Computed values

When TiCl4* on bixbyite Y2O3(111) fluorinated to 9.3 F per nm² (coverage 0.52 × 10¹⁴ cm⁻², molecular state) is calculated with r2SCAN+rVV10 (remark: one of several forms of this termination), the shortest Cl-Y bond length between adsorbate and surface is 2.79 angstrom, the shortest Ti-O bond length between adsorbate and surface is 1.75 angstrom and the largest Ti-Cl bond length change, adsorbed minus free molecule is 0.259 angstrom.